When a hydrogen interstitial defect (H(i)) in orthorhombic YAlO3 (Pnma) is calculated with DFT-r2SCAN, the E_bind (single H interstitial) is -3.48 eV, the ΔV on adding one H atom is 3.4 Å3 and the net spin moment change of the simulation cell after inserting one hydrogen atom is 1 μ_B.
When a hydrogen interstitial defect (H(i)) in rhombohedral Mn3Fe9Sn8 (R-3m) is calculated with DFT-r2SCAN, the E_bind (single H interstitial) is 0.14 eV, the ΔV on adding one H atom is -1.2 Å3, the net spin moment change of the simulation cell after inserting one hydrogen atom is -0.52 μ_B and the drop in the cell's total magnetization with one H atom added is 0.52 μ_B.
We ran DFT-r2SCAN on a hydrogen interstitial defect (H(i)) in tetragonal Rh5Cu (P4/mmm) (remark: in a cell of 24 atoms) and found that its E_bind (single H interstitial) is -0.11 eV and its ΔV on adding one H atom is 2.5 Å3.
When a hydrogen interstitial defect (H(i)) in tetragonal La2InGe2 (P4/mbm) is calculated with DFT-r2SCAN, the E_bind (single H interstitial) is -0.04 eV, the ΔV on adding one H atom is -1.0 Å3 and the net spin moment change of the simulation cell after inserting one hydrogen atom is 0.00 μ_B.
When interstitial H in ErMg8 (P3m1) is calculated with DFT-r2SCAN (remark: 4f moments left out), the E_bind (single H interstitial) is 1.06 eV, the ΔV on adding one H atom is 2.7 Å3 and the net spin moment change of the simulation cell after inserting one hydrogen atom is 0.00 μ_B.
When a hydrogen interstitial defect (H(i)) in orthorhombic K3Au2In5 (Ibam) is calculated with DFT-r2SCAN (remark: in a cell of 20 atoms), the E_bind (single H interstitial) is -0.12 eV and the ΔV on adding one H atom is -2.0 Å3.
When a hydrogen interstitial defect (H(i)) in orthorhombic Mn2Co3Ni (Cmmm) is calculated with DFT-r2SCAN, the E_bind (single H interstitial) is 0.17 eV, the ΔV on adding one H atom is 3.5 Å3, the net spin moment change of the simulation cell after inserting one hydrogen atom is 0.64 μ_B and the drop in the cell's total magnetization with one H atom added is -0.64 μ_B.
We ran DFT-r2SCAN on a hydrogen interstitial defect (H(i)) in trigonal LaTi6N9 (P-31m) (remark: may include the filling of a band) and found that its E_bind (single H interstitial) is 0.04 eV.
When a hydrogen interstitial defect (H(i)) in tetragonal Ti4NbN5 (I4/m) is calculated with DFT-r2SCAN, the E_bind (single H interstitial) is -2.42 eV, the ΔV on adding one H atom is 4.1 Å3 and the net spin moment change of the simulation cell after inserting one hydrogen atom is 0.00 μ_B.
When interstitial H in MgZr2TiN4 (R-3m) is calculated with MS2 (remark: in a cell of 24 atoms), the E_bind (single H interstitial) is -1.06 eV and the ΔV on adding one H atom is 2.6 Å3.
We ran DFT-r2SCAN on a hydrogen interstitial defect (H(i)) in monoclinic Na9CaZr24N36 (P2/m) and found that its E_bind (single H interstitial) is 2.02 eV, its ΔV on adding one H atom is -1.6 Å3 and its net spin moment change of the simulation cell after inserting one hydrogen atom is 0.00 μ_B.
We ran DFT-r2SCAN on a hydrogen interstitial defect (H(i)) in rhombohedral Ba8Pd11 (R-3m) (remark: in a cell of 19 atoms) and found that its E_bind (single H interstitial) is 0.69 eV and its ΔV on adding one H atom is 2.8 Å3.
We ran DFT-r2SCAN on interstitial H in Ti2Os3Si (I4/mmm) and found that its E_bind (single H interstitial) is -0.96 eV, its ΔV on adding one H atom is 2.5 Å3 and its net spin moment change of the simulation cell after inserting one hydrogen atom is 0.00 μ_B.
We ran DFT-r2SCAN on interstitial H in U6Co (I4/mcm) and found that its E_bind (single H interstitial) is 0.02 eV, its ΔV on adding one H atom is 4.0 Å3 and its net spin moment change of the simulation cell after inserting one hydrogen atom is -2.83 μ_B.
We ran DFT-r2SCAN on a hydrogen interstitial defect (H(i)) in rhombohedral ZrTaC2 (R-3m) and found that its E_bind (single H interstitial) is -1.45 eV, its ΔV on adding one H atom is 2.7 Å3 and its net spin moment change of the simulation cell after inserting one hydrogen atom is 0.00 μ_B.
When interstitial H in LuScPd (I41/amd) is calculated with BEEF-vdW, the E_bind (single H interstitial) is 0.61 eV, the ΔV on adding one H atom is 0.2 Å3 and the net spin moment change of the simulation cell after inserting one hydrogen atom is 0.00 μ_B.